Simulation summary

Compound  Space group  Functional  ΔEf [eV/atom]
Ti7B10C2  P-6m2  r2SCAN  -1.08
Ti3O  P63/mmc  r2SCAN  -1.42
CuGe2O5  P1  r2SCAN  -1.53
GeS3  P-3m1  r2SCAN+rVV10  -0.15
W5AuBi  P3m1  r2SCAN  0.04
PdSi6  P21/m  r2SCAN  -0.05
VCr3Mn  Cmmm  r2SCAN  -0.08
Sn2MoO4  P1  r2SCAN+rVV10  -1.70